Formula & Space group & Case & Theory & Remark & Result \\
\hline
Ge-Si bond oxidation in an aqueous medium with ClO⁻ as the oxidant (SiGe represented by a GeH$_2$(OH)-SiH$_3$ cluster) & - & 3 further explicit waters, etchant at 1 mol/L, multistep oxidation & LC-ωPBE-D3(BJ)/SMD//B3LYP-D4 & this method missed its lab check & Gibbs free energy of the reactant complex relative to the separated reactants at 25 °C 24.7 kJ/mol; Gibbs free energy of the intermediate (adduct) relative to the separated reactants at 25 °C 40.0 kJ/mol; ΔG‡_TS2 vs. infinitely separated reactants, Si-O formation with Ge-Si and O-Cl scission, 25 °C 52.6 kJ/mol; ΔG of the product complex vs. separated reactants (25 °C) -403.7 kJ/mol \\
solid Al(CNtBu)(tBu)3 & - & molecular crystal, space group P21/c, 8 formula units per primitive cell & rev-vdW-DF2 & - & D$_{calc}$ 0.961 g/cm³; unique-axis cell parameter 12.100 Å \\
h-boron nitride & - & B-site C neighboring N on the B site, at the measured lattice, charge -1 & DFT-r2SCAN & such values missed their lab check, which had only other elements & B 1s binding energy shift relative to defect-free bulk in the initial-state approximation (single atom 2.0 Å from the defect centre) -0.88 eV; B 1s binding energy shift relative to defect-free bulk in the initial-state approximation (single atom 2.2 Å from the defect centre) -1.00 eV; boron 1s initial-state core-level shift (CLS) in binding energy with respect to the pristine crystal, for the one atom with the lower value among 2 inequivalent types 3.2 Å from the center of the defect -1.23 eV; initial-state B 1s core-level shift (CLS, binding-energy scale) from pristine bulk for one atom in the shell 3.2 Å from the defect center, higher in value of the shell's 2 site classes -1.07 eV; boron 1s initial-state core-level shift (CLS) in binding energy with respect to the pristine crystal, for the one atom with the lower value among 2 inequivalent types 3.4 Å from the center of the defect -0.70 eV; initial-state B 1s core-level shift (CLS, binding-energy scale) from pristine bulk for one atom in the shell 3.4 Å from the defect center, higher in value of the shell's 2 site classes -0.42 eV \\
barium metastannate & Pm$\bar{3}$m & cleavage fracture on (100) planes, cubic perovskite structure, cut between atomic planes 2.07 Å apart, with Ba and O outermost on one side and Sn and O on the other & DFT-r2SCAN & - & rigid-body separation energy E$_{sep}$ at a crack opening of 0.15 Å 0.109 J m-2; rigid-body separation energy E$_{sep}$ at a crack opening of 0.3 Å 0.346 J m-2; rigid-body separation energy E$_{sep}$ at a crack opening of 0.41 Å 0.550 J m-2; rigid-body separation energy E$_{sep}$ at a crack opening of 0.45 Å 0.625 J m-2; rigid-body separation energy E$_{sep}$ at a crack opening of 0.6 Å 0.900 J m-2; rigid-body separation energy E$_{sep}$ at a crack opening of 0.8 Å 1.229 J m-2 \\
α-quartz SiO2 & P3221 & interstitial Pd & DD-RSH-CAM & a lower state may be missing; less sure for a partly filled d or f shell; a charge may not be stable; the carriers may be the host's own; the host's gap may be too wide; this method missed its lab check & (+2/+3) triple donor level above the valence band 0.01 eV; (+2/+3) triple donor level below the conduction band 10.95 eV \\
reaction Rh(CH2CHCHCH2)(Cp)* → Rh(CH2CHCHCH)(Cp)* + H* on Rh(111) precovered with 7.6 CO per nm² & - & 1.57 nm² cell & harmonic transition-state theory on optB88-vdW//rev-vdW-DF2 & the same calculation in rev-vdW-DF2 missed its lab check on clean surfaces' barriers; an adsorbate's ring lies on the surface, and has nearly left its metal; only an estimate, as no saddle converged; may be too fast, as any rise to the separated fragments isn't counted & 200 °C forward rate constant, log10(k/s⁻¹) 5.3; 300 °C forward rate constant, log10(k/s⁻¹) 6.7; 400 °C forward rate constant, log10(k/s⁻¹) 7.7 \\
SiCl$_4$* → SiCl$_3$* + Cl* on tetragonal WSi$_2$(112), Si-terminated, 4.8 CH$_3$ nm⁻² precoverage & - & 1.24 nm² cell & RPBE//rev-vdW-DF2 & only an estimate, as no saddle converged; the reactant is unbound in this method, so this means little & activation energy (E$_a$) relative to the adsorbed reactant state 2.32 eV \\
product complex of the gas-phase ligand exchange Cu(acac)2 + Al(C2H5)3 → Cu(C2H5)(acac) + Al(C2H5)2(acac) & - & doublet; acac: acetylacetonate & ωB97M-V//ωB97X-D3(BJ) & not checked against measurements & enthalpy at 298 K with respect to the infinitely separated reactants -155.0 kJ/mol \\
diffusion of the interstitial C along the Σ7 (321)[-111] symmetric tilt grain boundary in CsCl-type RuAl & - & - & DFT-r2SCAN & not checked against measurements & diffusion barrier along [$\bar{1}$11] 1.64 eV; diffusion barrier along [1$\bar{4}$5] 2.32 eV; minimum migration barrier over directions, relative to the bulk value -0.08 eV; migration barrier in the easiest direction minus the bulk's, plus the segregation energy -1.25 eV \\
amorphous In-Ga-Zn oxide (In:Ga:Zn = 2:1:3) & - & O atom (bonded to 2 In, 1 Ga and 2 Zn at 1.97 to 2.58 Å), defect-free, quenched sample 6 & LAK on r2SCAN geometries & such values missed their lab check; a learned potential made the glass & ¹⁷O C_Q 1.65 MHz \\
C & Fd-3m & Sc on C's site, charge 0, spin 1/2, about Cs symmetry, nucleus: C with 4 C at 1.52 to 1.55 Å, 2.23 Å from the atom with the most spin, mean of 2 alike & DD-PBE0 on HSE06 geometries & - & isotropic HFCC for ¹³C 28.7 MHz; b(¹³C) (where A∥ = a + 2b) 3.72 MHz; atomic spin population (Voronoi partitioning) 0.030 electrons \\
gallium mononitride & - & Ga-site Ge neighboring Ga-site Mg, charge 0, atom: Mg with 4 N at 2.02 to 2.07 Å, part of the defect & PBEsol ΔSCF on r2SCAN geometries & such values missed their lab check, which had only other elements; the frozen core may make Mg's shifts 10 to 20% too large & Mg 2p core-level shift with respect to Mg_Ga in the -1 charge state 0.50 eV \\
manganese at the (110) twist boundary (Σ3) of bcc molybdenum & - & substituting for Mo, 1.19 solute atoms per nm² & DFT-r2SCAN & - & shortest Mn-Mo contact 2.69 Å; Q$_{Bader}$ of solute Mn 0.22 e; additional expansion perpendicular to the boundary plane vs. the clean boundary -0.02 Å \\
zirconium boride & P6/mmm & Zr-site Sc & PBEsol on r2SCAN geometries & not checked against measurements; may not be converged with the cell's size & solution energy of Sc relative to bulk Sc and bulk Zr 0.14 eV \\
molybdenum hemicarbide & Pbcn & V_Mo–Cl complex, Cl next to 3 Mo and 4 C, host C displaced off the lattice sites & RPBE on rescaled r2SCAN geometries & not checked against measurements; the lowest interstitial has a host atom off its site, which may take a high barrier to reach; in the undisturbed crystal it would dissolve less, bind to vacancies more strongly and perhaps move faster & E$_b$ of interstitial Cl to the vacancy (no ZPE, E$_b$ > 0 for attraction) 3.91 eV; E$_b$(Cl–vacancy) for interstitial Cl (positive = bound, incl. r²SCAN ZPE) 3.91 eV \\
gas-phase reaction MoOF4 + SiH(NH2)3 → MoH(OSi(NH2)3)F4 & - & second reactant: a molecular model of a hydride on nitride; surface modeled: silicon nitride & CCSD(T)//ωB97X-D3(BJ) & not checked against measurements; the new group bends back onto the metal, which a surface may not allow & heat of reaction ΔH at 298 K -27.2 kJ/mol \\
complex of one nitrogen vacancy and 2 fluorine atoms near the interface of Si$_3$N$_4$ on the polar surfaces of Al$_{0.25}$Ga$_{0.75}$N & - & 1.4 Å into the Al0.25Ga0.75N from interface 1, the metal face, (0001), of Al0.25Ga0.75N against Si3N4 & HISS & one site in one model; a metastable level in HSE06; the same calculation in HSE06 missed its lab check & E$_t$ − E$_v$ (+1/0), Al$_{0.25}$Ga$_{0.75}$N 4.07 eV; E$_t$ − E$_v$ (0/-1), Al$_{0.25}$Ga$_{0.75}$N 3.18 eV \\
hydroxylated wurtzite ZnO(10$\bar{1}$0) bearing terminal OH, bridging OH and H$_2$O at 3.0, 3.0 and 3.0 per nm² respectively & - & surface O atom (bonded to H, and to Si of the adsorbate; accepting an H bond from O, donating an H bond to Cl; 0.9 Å above the adsorbate-free surface's top heavy atom) beside reacted SiMe3Cl (split into C3H10OSi (with OH from the slab, with no bond to the surface) and Cl (on Zn)), coverage 0.75 per nm² & HSE06 ΔSCF on r2SCAN+rVV10 geometries & its lab check passed, but had no case like this; other products may be lower & O 1s binding energy (referenced to the vacuum level of the adsorbate-free surface, calibrated to one measured line) 536.89 eV; ΔE$_B$(O 1s) relative to the substrate line 1.94 eV \\
MgO & Fm-3m & Mn on Mg's site, charge +2, spin 3/2, about Oh symmetry, nucleus: Mn with 6 O at 1.93 Å, part of the defect and with the most spin & DFT-HSE06 & - & atomic spin population (Voronoi partitioning) 3.004 electrons; site-projected net spin of s character (PAW sphere) 0.017 electrons; N$_p$↑ − N$_p$↓ in the atom's PAW sphere 0.032 electrons; d contribution to the site's PAW-sphere spin magnetisation 2.962 electrons \\
the reaction cyclo[CCCH2CH2CCH(O)CH2CH2]* + O* → cyclo[CCCH2CH2CH(O)CCH2CH]* + OH* on Ir(100) & - & - & rev-vdW-DF2 & not checked against measurements & energy change of the surface reaction, each species adsorbed on its own -0.29 eV \\
transition state in the aqueous cleavage of the Si-Si bond of SiH3-SiH3 (a cluster model of silicon) by water & - & 1 further explicit water, in pure water, direct path with no adduct; at this point: Si-O forms, Si-Si breaks and H transfer & ωB97M-V/SMD//B3LYP-D4 & - & Si–Si(leaving group) Wiberg bond index 0.35; IAO charge on the central Si atom 0.87 e; IAO charge on the leaving Si -0.15 e; Wiberg index for the partially formed Si-O bond 0.55 \\
hydroxylated ($\bar{1}$11)-oriented monoclinic HfO$_2$ surface with 2.3 × 10¹⁴ terminal and 2.3 × 10¹⁴ bridging OH per cm² & - & band of the bend of OH bonded to two Hf (the lower in wavenumber of 2 such; one mode per cell) at the reacting site after the step O-H* + ZrCl4 → O-ZrCl3* + HCl, 1.3 nm² cell & DFT-PBEsol & not checked against measurements; the product may have lower forms & per-cell infrared absorption intensity for light polarized normal to the surface 12 km/mol \\
reaction Ni(iPr-dad)2* → Ni(CH3CH(CH3)NCHCHNC(CH3)CH3)(iPr-dad)* + H* on Ni/Si-terminated NiSi(111) precovered with 3.9 CH3 per nm² & - & 1.54 nm² cell, iPr-dad: 1,4-diisopropyl-1,4-diazabutadiene & r2SCAN+rVV10//rev-vdW-DF2 & the same calculation in rev-vdW-DF2 missed its lab check on clean surfaces' barriers; it binds differently on the clean surface & ΔE$_a$,app (covered − clean), with gas-phase reference states 1.13 eV \\
HfZrO4 & Pc & Ga on Hf's site next to Ta on Hf's site, an ordered alloy, in its lowest form at each charge & DFT-r2SCAN & not checked against measurements & lowest diagonal component of the elastic dipole tensor in its principal axes, for charge state -2 and a Fermi level at the valence band edge (positive if it swells the crystal) -2.5 eV; intermediate principal value of the elastic dipole tensor (positive = expansive) for charge state -2, Fermi level at the VBM 8.4 eV; P$_{max}$(q = -2, E$_F$ = E$_{VBM}$), largest eigenvalue of the elastic dipole tensor (positive = expansion) 11.8 eV \\
bilayer of GaSe-type Ga2SSe (S-Ga-Ga-Se from the bottom) in AbbA BccB stacking & - & sites lettered from the bottom, anions in capitals & DFT (LDA) & not checked against measurements & vdW gap d$_{vdW}$ (atomic plane to atomic plane) 3.042 Å; Δφ (electrostatic potential in vacuum, above minus below) 384.8 mV; rigid-layer shear (C) mode frequency 15.9 cm⁻¹; LB mode frequency (rigid-layer approximation) 27.1 cm⁻¹ \\
amorphous In-Ga oxide (In:Ga = 2:1) & - & O atom (bonded to 2 In and 1 Ga at 1.91 to 2.14 Å), defect-free, quenched sample 7 & r2SCAN with semicore states & such values missed their lab check; a learned potential made the glass & ¹⁷O C_Q 4.86 MHz \\
the transition state for diffusion of N into the Ru(10-11) surface & - & 1.5 N atoms/nm², between its most stable site up to 2.15 Å deep and that 2.15 to 4.3 Å deep & rev-vdW-DF2 & - & ν$_⊥$(N) (lower of two modes perpendicular to the path, fixed host) 754 cm⁻¹; ν$_⊥$(N) (higher of two modes perpendicular to the path, fixed host) 788 cm⁻¹ \\
amorphous GaZnO_x (Ga/Zn = 1/1) & - & Ga atom (bonded to 4 O at 1.82 to 1.86 Å), defect-free, quenched sample 4 & r2SCAN with semicore states & such values missed their lab check; a learned potential made the glass; the sign means little, as η is near 1 & quadrupole interaction constant C_Q of the ⁷¹Ga nucleus 11.3 MHz \\
initially bare In0.5Ga0.5As(110), after adsorbing 11.0 Cl per nm² & - & removal of one surface atom as InCl2(g), 1.46 nm² cell & rev-vdW-DF2//r2SCAN+rVV10 & not checked against measurements; a rebuilt layer, which a real surface needn't reach; an upper bound; the alloy is an ordered stand-in & E$_{rem}$, lowest value among the sites found, any ligands sourced from the surface 3.15 eV \\
H_O in a-GaZnO (Ga:Zn = 1:5) & - & mean over sites & HSE06 (relaxed in HSE06) + transition-state theory with r2SCAN prefactors & a learned potential made the glass; not checked against measurements & log10 of the rate in Hz at 100 °C for the lowest-barrier hop that takes H off a metal and into a hydroxyl, charge +1 -4.2; log10 of the rate in Hz at 250 °C for the lowest-barrier hop that takes H off a metal and into a hydroxyl, charge +1 0.7 \\
anatase TiO2 & I41/amd & Bi on Ti's site, charge 0, spin 1/2, about D2d symmetry, nucleus: O with 2 Ti at 1.97 to 1.99 Å and 1 Bi at 2.18 Å, 2.18 Å from the atom with the most spin, mean of 2 alike & r2SCAN on HSE06 geometries & this charge is never the stable one & oxygen-17 quadrupole coupling constant (QCC) 3.37 MHz; atomic spin population (Voronoi partitioning) 0.107 electrons \\
amorphous In-Ga-Zn oxide (In:Ga:Zn = 4:1:1) & - & In atom (bonded to 6 O; 2.68 Å from the defect) at interstitial H (charge +1; as a hydroxyl; nearest metals In at 2.7 Å, Zn at 2.7 Å, Zn at 2.8 Å, In at 2.8 Å and In at 2.9 Å) & LAK on r2SCAN geometries & such values missed their lab check, which had only other elements; a learned potential made the glass & ¹¹⁵In quadrupole coupling C_Q (eQV_zz/h) -160 MHz \\